DFT results

a 4-layer stack of BN in Ab Ca Ac Ca stacking (sites lettered from the bottom, anions in capitals) was studied in HSE06 on r2SCAN+rVV10 geometries (remark: not checked against measurements), where its valence band maximum with respect to the top-side vacuum level, at 0.93 of the Γ→K distance equals -6.622 eV, its share of the VBM partial charge density in layer 1 from the bottom equals 2 %, its share of the VBM partial charge density in layer 2 from the bottom equals 23 %, its share of the VBM partial charge density in layer 3 from the bottom equals 43 %, its share of the VBM partial charge density in layer 4 from the bottom equals 32 % and its conduction band edge at M with respect to the vacuum level above the slab equals -0.989 eV.